DFT results

Compound & Space group & System & Method & Substitution energy [eV] \\
\hline
PtAgCu8Al2 & P1 & In substituting for Ag, 1 in 4 & PBEsol & 0.1 \\